DFT results

When a surface Si atom (bonded to 3 N, and to C of the adsorbate; 0.2 Å below the adsorbate-free surface's top heavy atom; Si-N 1.61 to 1.79 Å, Si-adsorbate C 1.95 Å) beside reacted hexafluorobutadiene (split into C2F3 (on N and Si), C2F2 (on N and Si) and F (on Si)) on bare β-Si3N4 (0001) surface (θ = 0.67 nm⁻²) is calculated with PBEsol ΔSCF on r2SCAN+rVV10 geometries (remark: its lab check passed, but had no case like this; the surface is metastable, as it has a lower form; other products may be lower), the EB(Si 2p3/2) (adsorbate-free surface E_vac = 0, calibrated to one experimental line) is 106.20 eV and the Si 2p3/2 BE shift from the substrate signal is -0.52 eV.

When a surface Si atom (bonded to 4 Ti and 2 Si, and to Si of the adsorbate; level with the adsorbate-free surface's top heavy atom; one of 2 alike) beside intact adsorbed SiCl2 on clean C54 TiSi2(001) surface (θ = 0.64 nm⁻²) is calculated with r2SCAN ΔSCF on r2SCAN+rVV10 geometries (remark: its lab check passed, but had no case like this; the thin slab distorts; the surface is metastable, as it has a lower form; at best metastable, as a reacted form is lower), the Si 2p3/2 core-level binding energy (CLBE, Fermi-level reference, aligned to one measured peak) is 99.15 eV, the Si 2p3/2 BE shift from the substrate signal is 0.18 eV, the Si 2p3/2 CLS in the initial-state approximation, relative to the substrate peak is 0.18 eV and the Si 2p3/2 core-level shift from the substrate line (final-state part only) is 0.00 eV.